Calculated properties

We ran PBEsol on CaC4S4 (space group I4_1/amd) and found that its lowest zone-center optical phonon frequency (negative if imaginary) is -38.74 1/cm, its mean clamped-ion dielectric constant is 6.037 and its long-wavelength index of refraction (isotropic average) is 2.457. We ran LDA on AlInSc2N4 (space group P2/m) (remark: doubtful) and found that its hole effective mass (harmonic mean over directions) is 0.826 mₑ.